Simulation summary

Formula & Space group & System & Theory & Result & experiment \\
\hline
monoclinic beryllium thallium chloride BeTlCl₃ & C2/m & (110) face, film 20.4 angstroms in thickness & PBEsol & calculated direct band gap 4.069 eV & - \\
tetragonal gallium tin telluride Ga₂SnTe & I4̄2d & (110) face, film 13.1 angstroms in thickness & PBEsol & calculated direct band gap 0.482 eV & - \\
Ba2AuN & R3m & (11-20) surface, 4.0 Å film & HSE06 & calculated direct band gap 1.749 eV & - \\
InGaAlAs3 & P3m1 & (11-20) surface, 4.1 Å film & MGGAC & calculated direct band gap 2.658 eV & - \\
monoclinic Hf₂S₄Se₂Ti & C2/m & - & GW (G0W0 from r2SCAN) & calculated direct band gap 1.384 eV & - \\
orthorhombic Ag₂GeTe₃ & Imm2 & (100) face, film 8.9 angstroms in thickness & HSE12s+SOC & calculated direct band gap 0.947 eV & - \\
MgZn3SeTe3 & Cm & - & HISS & calculated direct band gap 2.240 eV; mh* (harmonic average over directions) 0.324 m0 & - \\
orthorhombic Mg₂SiO₄ (magnesium orthosilicate) & Fddd & (010) face, film 11.6 angstroms in thickness & r²SCAN & calculated direct band gap 4.449 eV & bulk Mg2SiO4 (forsterite, Pnma): band gap = 8.8 eV \\
rhombohedral Na₂ZrCl₆ (sodium hexachlorozirconate) & R3̄ & 2D sheet, N = 4 layers & MS-PBEl & calculated direct band gap 4.123 eV & - \\
CdZn2Se3 & Cc & - & HISS & calculated direct band gap 2.383 eV & - \\
copper bismuth oxide CuBiO₃ & - & (001) surface slab, film thickness ~13 Å, plane indexed on the ordered lattice, Sb replacing the outermost Bi atoms & HSE06 & calculated direct band gap 1.814 eV & - \\
trigonal AsGaInN & P3m1 & (112̄0) face, film 5.6 angstroms in thickness & r²SCAN & calculated direct band gap 1.003 eV & - \\